Calculated properties

Calculations on the reaction Ti(N(CH3)2)2(NH)Cl* → Ti(N(CH3)2)2Cl* + NH* on N/Ti-terminated TiN(100) with harmonic transition-state theory on RPBE//rev-vdW-DF2 yield a log10 of the forward rate constant in s⁻¹ (200 °C) of -13.5, a log10 of the forward rate constant in s⁻¹ (300 °C) of -8.7, a log10 of the forward rate constant in s⁻¹ (400 °C) of -5.4 and a log10 of the backward rate constant in s⁻¹ (300 °C, per site at unit coverages) of 4.6. With harmonic transition-state theory on rev-vdW-DF2, we obtain for the MoSi2(110) surface step SiH2I(a) → SiHI(a) + H(a) (tetragonal phase, Mo/Si-terminated) (remark: this method missed its lab check on barriers) a log10 of the forward rate constant in s⁻¹ (200 °C) of 11.0, a log10 of the forward rate constant in s⁻¹ (300 °C) of 11.4, a log10 of the forward rate constant in s⁻¹ (400 °C) of 11.6 and a log10 of the backward rate constant in s⁻¹ (300 °C, per site at unit coverages) of 11.9. With harmonic transition-state theory on RPBE//rev-vdW-DF2, we obtain for the reaction AlBrCl2* → AlBrCl* + Cl* on Al-terminated γ-TiAl(110) a log10 of the forward rate constant in s⁻¹ (200 °C) of 10.6, a log10 of the forward rate constant in s⁻¹ (300 °C) of 11.0, a log10 of the forward rate constant in s⁻¹ (400 °C) of 11.3, a log10 of the backward rate constant in s⁻¹ (300 °C, per site at unit coverages) of 11.3 and a log10 of the reaction probability per collision from the gas (300 °C) of 0.0. With harmonic transition-state theory on RPBE//rev-vdW-DF2, we obtain for Al(CH3)Cl(a) → Al(CH3)(a) + Cl(a) on the Mo(111) facet a log10 of the forward rate constant in s⁻¹ (200 °C) of 11.1, a log10 of the forward rate constant in s⁻¹ (300 °C) of 11.4, a log10 of the forward rate constant in s⁻¹ (400 °C) of 11.6 and a log10 of the backward rate constant in s⁻¹ (300 °C, per site at unit coverages) of 9.6. Calculations on O elimination from cyclo[C(CH2CH3)(O)CHCHCHCH]* to give (EtCp)* + O* on Co(0001) with harmonic transition-state theory on rev-vdW-DF2 (remark: this method missed its lab check on barriers) yield a log10 of the forward rate constant in s⁻¹ (200 °C) of 9.7, a log10 of the forward rate constant in s⁻¹ (300 °C) of 10.4, a log10 of the forward rate constant in s⁻¹ (400 °C) of 10.8 and a log10 of the backward rate constant in s⁻¹ (300 °C, per site at unit coverages) of 0.3. Calculations on the loss of one CH3C(CH2)CH3 ligand from Ti(CH3C(CH2)CH3)I3* to form TiI3* and CH3C(CH2)CH3* on aluminum-terminated Al3Ti(110) with harmonic transition-state theory on rev-vdW-DF2 (remark: this method missed its lab check on barriers; the saddle has no imaginary mode on a rigid slab) yield a log10 of the forward rate constant in s⁻¹ (200 °C) of 10.3, a log10 of the forward rate constant in s⁻¹ (300 °C) of 10.8, a log10 of the forward rate constant in s⁻¹ (400 °C) of 11.2 and a log10 of the backward rate constant in s⁻¹ (300 °C, per site at unit coverages) of 7.1. Calculations on the reaction CH2CH* → CH2* + CH* on Si-terminated TiSi(210) (axes b < c < a) with harmonic transition-state theory on RPBE//rev-vdW-DF2 yield a log10 of the forward rate constant in s⁻¹ (200 °C) of -2.7, a log10 of the forward rate constant in s⁻¹ (300 °C) of 0.1, a log10 of the forward rate constant in s⁻¹ (400 °C) of 2.0 and a log10 of the backward rate constant in s⁻¹ (300 °C, per site at unit coverages) of 1.4. Calculations on the decomposition of chemisorbed or physisorbed CH3CH to surface-bound CH2CH and H on Al/Rh-terminated RhAl(110) with harmonic transition-state theory on r2SCAN+rVV10//rev-vdW-DF2 (remark: the same calculation in rev-vdW-DF2 missed its lab check on barriers) yield a log10 of the forward rate constant in s⁻¹ (200 °C) of 9.4, a log10 of the forward rate constant in s⁻¹ (300 °C) of 10.0, a log10 of the forward rate constant in s⁻¹ (400 °C) of 10.4 and a log10 of the backward rate constant in s⁻¹ (300 °C, per site at unit coverages) of 5.4. With harmonic transition-state theory on optB88-vdW//rev-vdW-DF2, we obtain for the reaction CH3* + O* → CH2* + OH* on Rh(111) (remark: the same calculation in rev-vdW-DF2 missed its lab check on barriers) a log10 of the forward rate constant in s⁻¹ (200 °C, per site at unit coverages) of -0.3, a log10 of the forward rate constant in s⁻¹ (300 °C, per site at unit coverages) of 2.0, a log10 of the forward rate constant in s⁻¹ (400 °C, per site at unit coverages) of 3.7 and a log10 of the backward rate constant in s⁻¹ (300 °C, per site at unit coverages) of 2.9. Calculations on the reaction AlCpI2* → AlCpI* + I* on Al/Ir-terminated IrAl(110) with harmonic transition-state theory on RPBE//rev-vdW-DF2 (remark: no saddle was found on the path) yield a log10 of the forward rate constant in s⁻¹ (200 °C) of 8.3, a log10 of the forward rate constant in s⁻¹ (300 °C) of 9.3, a log10 of the forward rate constant in s⁻¹ (400 °C) of 10.0, a log10 of the backward rate constant in s⁻¹ (300 °C, per site at unit coverages) of 4.8 and a log10 of the reaction probability per collision from the gas (300 °C) of 0.0. With harmonic transition-state theory on RPBE//rev-vdW-DF2, we obtain for the reaction Ir(MeCp)(chd)* + O* → Ir(MeCp)* + cyclo[CH(O)CHCH2CH2CHCH]* on Ir(111) precovered with 7.4 O per nm² (1.61 nm² cell, chd: 1,3-cyclohexadiene) (remark: an adsorbed state may be short-lived; the path may rise further; only an estimate, as no saddle converged; may be too fast, as any rise to the separated fragments isn't counted) a log10 of the forward rate constant in s⁻¹ (200 °C, per site at unit coverages) of -5.1, a log10 of the forward rate constant in s⁻¹ (300 °C, per site at unit coverages) of -2.0 and a log10 of the forward rate constant in s⁻¹ (400 °C, per site at unit coverages) of 0.3. Calculations on the reaction Ni(tmeda)* → Ni* + tmeda* on Ni-terminated δ-Ni2Si(100) (axes b < a < c) (tmeda: tetramethylethylenediamine) with harmonic transition-state theory on rev-vdW-DF2 (remark: this method missed its lab check on barriers) yield a log10 of the forward rate constant in s⁻¹ (200 °C) of 4.4, a log10 of the forward rate constant in s⁻¹ (300 °C) of 6.0, a log10 of the forward rate constant in s⁻¹ (400 °C) of 7.1 and a log10 of the backward rate constant in s⁻¹ (300 °C, per site at unit coverages) of 6.8. With harmonic transition-state theory on RPBE//rev-vdW-DF2, we obtain for the elementary step Co(C2H4)Cl* → CoCl* + C2H4* on CoAl(110) with mixed Al/Co termination a log10 of the forward rate constant in s⁻¹ (200 °C) of 13.0, a log10 of the forward rate constant in s⁻¹ (300 °C) of 13.1 and a log10 of the forward rate constant in s⁻¹ (400 °C) of 13.1. Calculations on the reaction Mo(CO)4* → Mo(CO)3* + CO* on Si-terminated Mo3Si(110) with harmonic transition-state theory on RPBE//rev-vdW-DF2 (remark: no saddle, as the path falls straight to the products) yield a log10 of the forward rate constant in s⁻¹ (200 °C) of 6.5, a log10 of the forward rate constant in s⁻¹ (300 °C) of 7.5, a log10 of the forward rate constant in s⁻¹ (400 °C) of 8.2 and a log10 of the backward rate constant in s⁻¹ (300 °C, per site at unit coverages) of 1.4. Calculations on the reaction Cu(iPr-amd)* → Cu* + iPr-amd* on Al-terminated θ-CuAl2(001) (iPr-amd: N,N'-diisopropylacetamidinate) with harmonic transition-state theory on RPBE//rev-vdW-DF2 (remark: the saddle has no imaginary mode on a rigid slab) yield a log10 of the forward rate constant in s⁻¹ (200 °C) of 4.2, a log10 of the forward rate constant in s⁻¹ (300 °C) of 5.7, a log10 of the forward rate constant in s⁻¹ (400 °C) of 6.7 and a log10 of the reaction probability per collision from the gas (300 °C) of 0.0. With harmonic transition-state theory on r2SCAN+rVV10//rev-vdW-DF2, we obtain for the reaction Ru(C6H6)(chd)* + O* → Ru(cyclo[CCHCHCHCHCH])(chd)* + OH* on Ru(0001) precovered with 5.0 O per nm² (1.59 nm² cell, chd: 1,3-cyclohexadiene) (remark: the same calculation in rev-vdW-DF2 missed its lab check on clean surfaces' barriers; the barrier may be too high, as the path starts above the reactants' lowest state; a lower path, on which other bonds change too, may exist; may be too fast, as any rise to the separated fragments isn't counted) a log10 of the forward rate constant in s⁻¹ (200 °C, per site at unit coverages) of -5.4, a log10 of the forward rate constant in s⁻¹ (300 °C, per site at unit coverages) of -2.2 and a log10 of the forward rate constant in s⁻¹ (400 °C, per site at unit coverages) of 0.1. Calculations on the reaction Ti(CH2)(CH3)Cp2* → Ti(CH3)Cp2* + CH2* on Si-terminated C54-TiSi2(111) with harmonic transition-state theory on optB88-vdW//rev-vdW-DF2 (remark: the same calculation in rev-vdW-DF2 missed its lab check on barriers) yield a log10 of the forward rate constant in s⁻¹ (200 °C) of 5.6, a log10 of the forward rate constant in s⁻¹ (300 °C) of 6.9, a log10 of the forward rate constant in s⁻¹ (400 °C) of 7.7 and a log10 of the backward rate constant in s⁻¹ (300 °C, per site at unit coverages) of 7.4. With harmonic transition-state theory on RPBE//rev-vdW-DF2, we obtain for the reaction WO2Cl2* + SiH3* → WO2Cl* + SiH3Cl* on the Si-terminated tetragonal WSi2(112) surface a log10 of the forward rate constant in s⁻¹ (200 °C, per site at unit coverages) of -0.8, a log10 of the forward rate constant in s⁻¹ (300 °C, per site at unit coverages) of 1.5, a log10 of the forward rate constant in s⁻¹ (400 °C, per site at unit coverages) of 3.0 and a log10 of the backward rate constant in s⁻¹ (300 °C, per site at unit coverages) of 2.8. Calculations on the reaction Ni(Cp)* → Ni(cyclo[CCHCHCHCH])* + H* on Ni/Si-terminated NiSi(010) (axes b < a < c) with harmonic transition-state theory on optB88-vdW//rev-vdW-DF2 (remark: the same calculation in rev-vdW-DF2 missed its lab check on barriers) yield a log10 of the forward rate constant in s⁻¹ (200 °C) of -0.1, a log10 of the forward rate constant in s⁻¹ (300 °C) of 2.3, a log10 of the forward rate constant in s⁻¹ (400 °C) of 4.0 and a log10 of the backward rate constant in s⁻¹ (300 °C, per site at unit coverages) of 2.3. Calculations on the reaction H2* → 2 H* on Al-terminated RuAl(100) precovered with 14.9 F per nm² (slab cell with a surface area of 1.07 nm²) with harmonic transition-state theory on rev-vdW-DF2 (remark: this method missed its lab check on clean surfaces' barriers; the surface itself rearranges) yield a log10 of the forward rate constant in s⁻¹ (200 °C) of -6.4, a log10 of the forward rate constant in s⁻¹ (300 °C) of -3.7, a log10 of the forward rate constant in s⁻¹ (400 °C) of -1.7, a log10 of the backward rate constant in s⁻¹ (300 °C, per site at unit coverages) of -7.0 and a log10 of the reaction probability per collision from the gas (300 °C, if the layer doesn't block it) of -15.6. Calculations on CH3O* → HCHO* + H* on the Al-terminated Al3Ta(110) surface with harmonic transition-state theory on RPBE//rev-vdW-DF2 yield a log10 of the forward rate constant in s⁻¹ (200 °C) of -9.1, a log10 of the forward rate constant in s⁻¹ (300 °C) of -5.4, a log10 of the forward rate constant in s⁻¹ (400 °C) of -2.9 and a log10 of the backward rate constant in s⁻¹ (300 °C, per site at unit coverages) of 7.1. With harmonic transition-state theory on r2SCAN+rVV10//rev-vdW-DF2, we obtain for the surface reaction Si2H6(ad) → 2 SiH3(ad) on the Si-terminated (011) face of PtSi (lattice constants b < a < c) (remark: the same calculation in rev-vdW-DF2 missed its lab check on barriers) a log10 of the forward rate constant in s⁻¹ (200 °C) of 7.2, a log10 of the forward rate constant in s⁻¹ (300 °C) of 8.0, a log10 of the forward rate constant in s⁻¹ (400 °C) of 8.6, a log10 of the backward rate constant in s⁻¹ (300 °C, per site at unit coverages) of -7.5 and a log10 of the reaction probability per collision from the gas (300 °C) of -3.9. With harmonic transition-state theory on r2SCAN+rVV10//rev-vdW-DF2, we obtain for the reaction Co(Me-amd)* → Co* + Me-amd* on Co/Si-terminated CoSi(100) (Me-amd: N,N'-dimethylacetamidinate) (remark: the same calculation in rev-vdW-DF2 missed its lab check on barriers; the energy of spin polarization is rev-vdW-DF2's; the slab's lower magnetic state isn't used) a log10 of the forward rate constant in s⁻¹ (200 °C) of 5.2, a log10 of the forward rate constant in s⁻¹ (300 °C) of 6.5, a log10 of the forward rate constant in s⁻¹ (400 °C) of 7.5 and a log10 of the backward rate constant in s⁻¹ (300 °C, per site at unit coverages) of 9.9. Calculations on the N2H4 + Cl → NH2NH + HCl reaction with all species adsorbed on W(110) with harmonic transition-state theory on r2SCAN+rVV10//rev-vdW-DF2 (remark: the same calculation in rev-vdW-DF2 missed its lab check on barriers) yield a log10 of the forward rate constant in s⁻¹ (200 °C, per site at unit coverages) of -3.0, a log10 of the forward rate constant in s⁻¹ (300 °C, per site at unit coverages) of -0.1, a log10 of the forward rate constant in s⁻¹ (400 °C, per site at unit coverages) of 1.9 and a log10 of the backward rate constant in s⁻¹ (300 °C, per site at unit coverages) of 7.8. Calculations on the reaction Al(CH3)3Cl* + NiCl* → Al(CH3)2Cl* + Ni(CH3)Cl* on Al/Ni-terminated NiAl(110) with harmonic transition-state theory on optB88-vdW//rev-vdW-DF2 (remark: the same calculation in rev-vdW-DF2 missed its lab check on barriers; the path may rise further; only an estimate, as no saddle converged) yield a log10 of the forward rate constant in s⁻¹ (200 °C, per site at unit coverages) of 9.4, a log10 of the forward rate constant in s⁻¹ (300 °C, per site at unit coverages) of 10.1, a log10 of the forward rate constant in s⁻¹ (400 °C, per site at unit coverages) of 10.5 and a log10 of the backward rate constant in s⁻¹ (300 °C, per site at unit coverages) of 2.9. Calculations on C2H2* dissociation to 2 CH* on CsCl-type RuSi(110) with Ru/Si termination with harmonic transition-state theory on optB88-vdW//rev-vdW-DF2 (remark: the same calculation in rev-vdW-DF2 missed its lab check on barriers) yield a log10 of the forward rate constant in s⁻¹ (200 °C) of 0.9, a log10 of the forward rate constant in s⁻¹ (300 °C) of 3.1, a log10 of the forward rate constant in s⁻¹ (400 °C) of 4.6, a log10 of the backward rate constant in s⁻¹ (300 °C, per site at unit coverages) of 6.3 and a log10 of the reaction probability per collision from the gas (300 °C) of -0.1. With harmonic transition-state theory on r2SCAN+rVV10//rev-vdW-DF2, we obtain for CHOH* dissociation to COH* + H* on Si-terminated IrSi(011) (cell axes ordered b < a < c) (remark: the same calculation in rev-vdW-DF2 missed its lab check on barriers) a log10 of the forward rate constant in s⁻¹ (200 °C) of 1.4, a log10 of the forward rate constant in s⁻¹ (300 °C) of 3.5, a log10 of the forward rate constant in s⁻¹ (400 °C) of 4.9 and a log10 of the backward rate constant in s⁻¹ (300 °C, per site at unit coverages) of 3.7. Calculations on the reaction CH3C(CH3)CH3* → CH3C(CH2)CH3* + H* on Mo/N-terminated β-Mo2N(001) with harmonic transition-state theory on RPBE//rev-vdW-DF2 yield a log10 of the forward rate constant in s⁻¹ (200 °C) of 8.0, a log10 of the forward rate constant in s⁻¹ (300 °C) of 9.0, a log10 of the forward rate constant in s⁻¹ (400 °C) of 9.6 and a log10 of the backward rate constant in s⁻¹ (300 °C, per site at unit coverages) of 6.3.